Computed values

monoclinic ReInSr2O6 [P2_1/c] was studied in PBEsol+U, where its static ε_r equals 21.9.

Within r2SCAN, rhombohedral NbTaLi2O6 [R3] is found to have a static ε_r of 36.9.

As measured, RbF (Fm-3m) has a static permittivity of 6.5 (table mostly at 300 K). Within r2SCAN, B1 RbF is found to have a static ε_r of 6.1.

monoclinic Zn(HSeO3)2·2H2O [P2_1/c] was studied in r2SCAN and r2SCAN+rVV10, where its static ε_r equals 6.2.

Within r2SCAN and r2SCAN+rVV10, PdSeO3 [C2/m] is found to have a static ε_r of 6.8.

Within r2SCAN+U and HSE06, tetragonal RbMoO5PCl [P4/nmm] is found to have a static ε_r of 7.8.

Within r2SCAN, triclinic LiH2C5O4 [P-1] is found to have a static ε_r of 3.9.

Within r2SCAN and r2SCAN+rVV10, triclinic AlBiBr6 [P-1] is found to have a static ε_r of 8.4.